Simulation summary

InGaZnO4 quenched into the amorphous state at 3 K ps⁻¹, Zn atom (bonded to 5 O; 2.26 Å from the defect) at an O vacancy holding one H (charge -1; as H on metal; the missing O was bonded to 1 In, 1 Ga and 2 Zn; nearest metals Ga at 1.2 Å, Ga at 1.7 Å, Ga at 2.8 Å, Zn at 3.0 Å and In at 3.3 Å)
functional: r²SCAN
remark: such values missed their lab check; a learned potential made the glass; it may ionize in a larger cell; metals trap two of the electrons, and in HSE06 such forms are almost never as stable as charge +1; the sign means little, as η is near 1
C_Q (e²qQ/h) of ⁶⁷Zn: -18.3 MHz
EFG asymmetry parameter η: 0.99